Simulation summary

Formula  Symmetry  Case  Theory  Calculated least direct gap [eV]  lab value
defect chalcopyrite ZnGa2Se4  I-4  structure relaxed at the r²SCAN level  HLE17  2.09  band gap = 2.2 eV (defect chalcopyrite, 298 K, approximate)
NaInTe2  I4/mcm  -  r²SCAN0  2.50  -
CsCeCdSe3  Cmcm  -  r²SCAN0  4.06  band gap = 2.4 eV (orthorhombic)
Heusler Ru2TiSi  -  -  DFT-r2SCAN  0.65  -
KClO4  Pnma  -  DFT-r2SCAN  6.79  band gap = 6.0 eV (approximate value)
B20 OsSi  -  structure relaxed at the r²SCAN level  GLLB-SC  0.75  band gap = 0.34 eV (direct)
strontianite (SrCO3)  Pnma  -  vdW-DF3-opt2  4.41  -
LiClO4  Pnma  -  DFT (LDA)  6.38  -
BaGd2CuO5  Pnma  -  HSEsol  3.67  -
γ-Ge3N4  Fd-3m  structure relaxed at the r²SCAN level  PBE0  4.22  -
rock-salt RbBr  -  -  optB88-vdW  4.19  band gap = 7.4 eV (rocksalt)
scheelite-type LiLuF4  -  -  optB86b-vdW  7.45  band gap = 10.4 eV (scheelite, single crystal)